PET-OMat-S (machine-learned potential) gives Zn2Ni2NbTi (No. 164) an elastic constant C44 of 42.11 GPa, a Poisson's ratio (Hill average) of 0.321, a longitudinal speed of sound in a polycrystal of 5.424 km/s, a transverse speed of sound in a polycrystal of 2.787 km/s and an elastic Debye temperature of 387.5 K.

PET-OMAD-S (machine-learned potential) gives a two-dimensional crystal of Nb2SnPtS8 (No. 6) (1 layer) (remark: doubtful: it includes the strain energy of another functional's geometry) a formation energy of -0.7 eV/atom.

HSE06 gives the Cu3AgPd2 (101) surface (No. 123) (8.5 Å film) a calculated band gap of 0.0 eV.

r²SCAN predicts that In at the Pd position (InPd) in SnPdF6 (No. 163) (1 in 6) has a substitution energy of -5.8 eV.